* a-InGaZnO$_{4}$, In atom (bonded to 6 O; 3.92 Å from the defect) at an O vacancy holding one H (charge +1; as H on metal; the missing O was bonded to 1 In, 1 Ga and 1 Zn; nearest metals Ga at 1.7 Å, Zn at 2.1 Å, In at 2.3 Å, Zn at 2.8 Å and Zn at 3.0 Å): HSE06 on r²SCAN geometries (remark: such values missed their lab check, which had only other elements; a learned potential made the glass) ¹¹⁵In NQCC (C_Q) -211 MHz